Calculated properties

formula  case  functional  outward z-displacement of MoBr2 at time 244.53 fs [angstrom]  outward z-displacement of MoBr2 at time 328.53 fs [angstrom]
surface obtained by adding 7.2 Br atoms per nm² to bare Mo(110)  recoil ejection of MoBr2 from the surface, MoBr2 incl. shared ligands, outward surface-normal recoil of 9.642 eV (one trajectory), 10 Mo-Mo and 4 Br-Mo surface bonds, Mo 2.08 Å below the top atom, 0.84 nm² cell, 0 K  r²SCAN molecular dynamics  3.51  4.00